Crystal  System  Method  Remark  Result
reaction Ru(cyclo[CH2CHCHCHCHCH])(PhEt)* → Ru(PhEt)* + cyclo[CH2CHCHCHCHCH]* on Ru(10-11)  PhEt: ethylbenzene  harmonic transition-state theory on r2SCAN+rVV10//rev-vdW-DF2  the same calculation in rev-vdW-DF2 missed its lab check on barriers; an adsorbate's ring lies on the surface, and has nearly left its metal; the saddle is mainly another motion than the bond's breaking  log10(k1/s⁻¹), forward step, T = 200 °C 10.6; log10(k1/s⁻¹), forward step, T = 300 °C 11.0; log10(k1/s⁻¹), forward step, T = 400 °C 11.3
reaction HCOOH* → HCO* + OH* on Rh(111) precovered with 1.9 (MeCp) per nm²  1.57 nm² cell  harmonic transition-state theory on r2SCAN+rVV10//rev-vdW-DF2  the same calculation in rev-vdW-DF2 missed its lab check on clean surfaces' barriers; the slab's lower magnetic state isn't used  log10(k1/s⁻¹), forward step, T = 200 °C 9.3; log10(k1/s⁻¹), forward step, T = 300 °C 9.8; log10(k1/s⁻¹), forward step, T = 400 °C 10.1; log10 kb (s⁻¹ per site, unit coverages) at 300 °C 6.7
reaction Ir(C2H4)2(acac)* → Ir(CH3C(O)CC(CH3)O)(C2H4)2* + H* on Ir(111) precovered with 5.0 C2H5 per nm²  1.61 nm² cell, acac: acetylacetonate  harmonic transition-state theory on RPBE//rev-vdW-DF2  the barrier may be far too high, as the top wasn't joined to the reactant; no saddle, as the path falls straight to the products; may be too fast, as any rise to the separated fragments isn't counted; the reactant is unbound in this method, so this means little  log10(k1/s⁻¹), forward step, T = 200 °C -48.4; log10(k1/s⁻¹), forward step, T = 300 °C -38.3; log10(k1/s⁻¹), forward step, T = 400 °C -31.2
elementary step HCHO* → CH2* + O* on Cl-covered Mo(110) with 8.9 preadsorbed Cl atoms per nm²  1.12 nm² cell  harmonic transition-state theory on rev-vdW-DF2  this method missed its lab check on clean surfaces' barriers; the layer rearranges into a higher form than its reference, and a lower one may exist  log10(k1/s⁻¹), forward step, T = 200 °C 7.9; log10(k1/s⁻¹), forward step, T = 300 °C 8.8; log10(k1/s⁻¹), forward step, T = 400 °C 9.5; log10 kb (s⁻¹ per site, unit coverages) at 300 °C -4.3